We ran DFT-r2SCAN on the P-P pair (P on Cu's site) in Cu [Fm-3m, cubic] (108-site supercell, 4.42 Å apart, on lattice sites 4.37 Å apart, sharing 2 host neighbours) and found that its V<sub>rel</sub>(pair) − ΣV_rel(isolated defects) is 0.2 Å³, its maximum host-atom displacement is 0.04 Å, its Bader charge on P is -0.56 e, its nearest P–Cu separation is 2.50 Å and its P off-site displacement is 0.03 Å. When the Mn-N pair (Mn on Al's site and interstitial N) in Al [Fm-3m, cubic] (108-site supercell, 3.43 Å apart, sharing 2 host neighbours, N beside 4 Al) is calculated with DFT-r2SCAN, the V<sub>rel</sub>(pair) − ΣV_rel(isolated defects) is 0.9 Å³, the maximum host-atom displacement is 0.16 Å, the Bader charge on Mn is -0.37 e, the nearest Mn–Al separation is 2.73 Å, the Mn off-site displacement is 0.08 Å and the Bader charge on N is -2.46 e.